{"formula": "orthorhombic germanium(II) selenide", "case": "-1% biaxial strain in the (100) plane", "xc": "LDA", "energy difference ΔE with respect to the unstrained lattice [meV atom⁻¹]": 1.768, "mean in-plane stress σ∥ (positive = tensile) [GPa]": -1.137}
{"formula": "Sb2Te3", "sg": "R-3m", "xc": "rev-vdW-DF2", "stiffness matrix element C44 [GPa]": 28.58}
{"formula": "Pb2Pd2Yb", "sg": "I4/mmm", "case": "at 4.5 GPa", "xc": "r2SCAN", "density of electronic states g(E) within roughly 0.2 eV on either side of the Fermi level [states/eV per atom]": 0.409}
{"formula": "fluorite-type cobalt disilicide", "sg": "Fm-3m", "case": "-1.2% biaxial strain in the (001) plane", "xc": "GFN1-xTB (tight binding)", "energy difference ΔE with respect to the unstrained lattice [meV atom⁻¹]": 1.710, "mean in-plane stress σ∥ (positive = tensile) [GPa]": -1.702}
{"formula": "Ru8Nb4TaTi3", "sg": "P4mm", "case": "-0.5% biaxial strain in the (100) plane", "xc": "r2SCAN", "mean atomic volume [Å³ per atom]": 15.2}
{"formula": "SnTiSr2O6", "sg": "I4/m", "xc": "WC", "remark": "doubtful: it includes the strain energy of another functional's geometry", "ΔEf [eV/atom]": -2.76}
{"formula": "BeCd2S2Se", "sg": "P3m1", "xc": "PET-OMat-S (machine-learned potential)", "remark": "without LO-TO splitting", "highest-frequency Γ mode without LO–TO splitting [cm⁻¹]": 528}
{"formula": "In2Sr", "sg": "P6_3/mmc", "case": "-1% uniaxial strain along [1-100]", "xc": "PBE", "density of electronic states g(E) within roughly 0.2 eV on either side of the Fermi level [states/eV per atom]": 0.170, "energy difference ΔE with respect to the unstrained lattice [meV atom⁻¹]": 0.592, "σ (uniaxial, tension positive) [GPa]": -0.603}
{"formula": "Cd2Mg5O7", "sg": "C2/m", "xc": "PBEsol", "mh* (harmonic average over directions) [m_0]": 1.477}
{"formula": "Ta2AgCuO6", "sg": "R32", "xc": "PBEsol", "mean atomic volume [Å³ per atom]": 11.4}
{"formula": "ZnNi4Mn2Ge", "sg": "C2/m", "xc": "WC", "density of electronic states g(E) within roughly 0.2 eV on either side of the Fermi level [states/eV per atom]": 0.478, "degree of spin polarisation around EF [%]": 4.03, "maximum local spin moment [μB]": 3.139}
{"formula": "AlInSc3N5", "sg": "Cm", "xc": "r2SCAN", "mh* (harmonic average over directions) [m_0]": 0.534}